crystal & symmetry & system & theory & theoretical band gap [eV] \\
\hline
Na$_{3}$Cl$_{2}$I & P$\bar{3}$m1 & +0.8% biaxial strain in the (0001) plane & MS2 & 3.6 \\
SnC$_{3}$ & P$\bar{4}$m2 & - & HSE06@PBE & 1.1 \\